DFT results

orthorhombic Ba₂Nd₂Co₄O₁₁ (Pmmm, #47) by r2SCAN meta-GGA → total magnetization excluding 4f moments 0.00 μB per formula unit
monoclinic Tb₆Er₂YSc₃ (C2/m, #12) by r2SCAN meta-GGA → total magnetization excluding 4f moments 0.86 μB per formula unit, magnetisation excluding the 4f contribution 0.028 T, percent spin polarization at the Fermi level excluding 4f moments 11